We ran r²SCAN ΔSCF on HSE06 geometries on an O atom (bonded to 2 Si at 1.63 to 1.65 Å with an angle of 132°; 3.4 Å from the defect's centre; 1.7 Å into the amorphous SiO2 from the interface) at an O vacancy (charge 0; 0.3 Å into the Si from the interface) in a stack of SiO2 on Si(001) under 1.5% biaxial tension (remark: atoms' shifts narrowly missed their lab check; one small model of the interface) and found that its O 1s core-level shift with respect to the mean binding energy in the interior of a-SiO2 without the defect is -0.79 eV.
We ran LAK ΔSCF on r²SCAN geometries on an O atom (neighbours Ga at 1.86 Å (which has 3 O), Zn at 1.87 Å (4 O), In at 2.06 Å (6 O); 2.84 Å from the defect) at an O vacancy (charge 0; the missing O was bonded to 1 In, 1 Ga and 1 Zn; nearest metals Ga at 1.4 Å, Zn at 1.8 Å, In at 2.2 Å, Zn at 3.0 Å and In at 3.5 Å) in amorphous InGaZnO4 of low density (5.24 g/cm³) (remark: not checked against measurements; a learned potential made the glass) and found that its ΔBE(O 1s) relative to the O mean in the defect-free film is -0.43 eV.
When an O atom (of a hydroxyl; neighbours In at 2.20 Å (which has 5 O), In at 2.23 Å (6 O), Zn at 2.31 Å (3 O); H at 0.981 Å; 0.98 Å from the defect) at interstitial H (charge -1; as a hydroxyl; nearest metals Zn at 2.6 Å, In at 2.6 Å, In at 2.7 Å, Ga at 2.8 Å and Ga at 3.1 Å) in amorphous In-Ga-Zn oxide (In:Ga:Zn = 4:2:3) is calculated with r²SCAN ΔSCF (remark: a learned potential made the glass; it may ionize in a larger cell; metals trap two of the electrons, and in HSE06 such forms are almost never as stable as charge +1; without the cell's charged background, about 0.2 eV higher per unit of positive charge), the ΔBE(O 1s) relative to the O mean in the defect-free film is 1.41 eV.
We ran r²SCAN ΔSCF on a substitutional beryllium impurity at the aluminum site (Be_Al) in α-Al2O3 (R-3c, #167) (charge -1, atom: O with 3 Al at 1.78 to 1.87 Å, 2.5 Å from the defect) (remark: such values missed their lab check) and found that its O 1s binding energy shift with respect to the pristine bulk is -1.28 eV, its initial-state component of the oxygen 1s XPS chemical shift, referenced to the defect-free host is -1.36 eV and its final-state contribution to the O 1s core-level shift relative to the perfect crystal is 0.08 eV.
We ran LAK ΔSCF on r²SCAN geometries on an O atom (neighbours Zn at 2.00 Å (which has 4 O), Zn at 2.00 Å (3 O), Zn at 2.03 Å (4 O), In at 2.19 Å (6 O); 2.61 Å from the defect) at interstitial H (charge -1; as H on metal; nearest metals Zn at 1.7 Å, Zn at 1.7 Å, In at 2.7 Å, In at 3.0 Å and Zn at 3.0 Å) in indium zinc oxide (amorphous, 1 In per 5 Zn) (remark: not checked against measurements; a learned potential made the glass; usually not the lowest form at this charge; without the cell's charged background, about 0.2 eV higher per unit of positive charge) and found that its ΔBE(O 1s) relative to the O mean in the defect-free film is -0.25 eV.
We ran PBEsol ΔSCF on HSE06 geometries on an O atom (bonded to 1 H at 0.97 Å, 1 Si at 1.71 Å and 1 Hf at 2.21 Å; bonded to the added H; 0.9 Å into the amorphous SiO2 from the interface) at interstitial H (charge +1; 1.7 Å into the amorphous SiO2 from the interface) in a stack of all-amorphous HfO2-on-SiO2 stack (remark: atoms' shifts narrowly missed their lab check; one small model of the interface) and found that its defect-induced shift in the O 1s binding energy of the same atom is 3.13 eV, its O 1s binding-energy shift excluding final-state screening, vs. the same atom with no defect is 2.40 eV and its final-state component of the O 1s CLS vs. the same atom in the defect-free cell is 0.73 eV.
We ran HSE06 ΔSCF on r²SCAN+rVV10 geometries on an O atom (in ClMoO2; bonded to Mo) of the adsorbed product of the step O-H* + MoO2Cl2 → O-MoO2Cl* + HCl on hydroxylated monoclinic HfO2 (001) facet with 7.6 μ-OH groups per nm² (coverage 0.95 per nm²) (remark: not checked against measurements; the product may have lower forms) and found that its O 1s CLS vs. Mo-bonded O in gas-phase MoO2Cl2 is -2.56 eV.
When the vacancy-zinc pair (Vac_O–Zn_Sn) in rutile SnO2 (P42/mnm, #136) (charge 0, atom: O with 2 Sn at 2.00 to 2.02 Å and 1 Zn at 2.10 Å, 2.1 Å from the defect) is calculated with PBEsol ΔSCF on r²SCAN geometries (remark: such values missed their lab check), the O 1s binding energy shift with respect to the pristine bulk is -0.80 eV.